First-principles data

## Si(100)(2×1) with two F atoms per dimer (one on each Si), etch step (*Ge)(*Si)(*SiF)SiF + F(g) → (*Ge)(*SiF)SiF2 + *Si• (F• breaking the Si-Si back bond; Ge in place of one of the site's Si neighbours), 1.18 nm² cell
r2SCAN+rVV10 results
change in the cell's outward dipole (after the step, with any gaseous product gone, from the surface before the step): -0.02 e Å